{"compound": "HfTaSn", "space_group": "I4/mmm", "method": "DFT-r2SCAN", "average Bader charge of Hf [e]": 1.30, "average Bader charge of Ta [e]": 0.19, "average Bader charge of Sn [e]": -1.49}
{"compound": "MnP-type PdSn", "method": "DFT-r2SCAN", "average Bader charge of Pd [e]": -0.59, "average Bader charge of Sn [e]": 0.59}
{"compound": "Rb₂GaTe₃O₁₂", "space_group": "R3̄m", "method": "DFT-r2SCAN", "average Bader charge of Rb [e]": 0.91, "average Bader charge of Ga [e]": 2.09, "average Bader charge of Te [e]": 3.49, "average Bader charge of O [e]": -1.20}
{"compound": "Y₄PtZn₂Al", "space_group": "R3̄m", "method": "DFT-r2SCAN", "average Bader charge of Y [e]": 1.53, "average Bader charge of Pt [e]": -2.46, "average Bader charge of Zn [e]": -1.15, "average Bader charge of Al [e]": -1.37}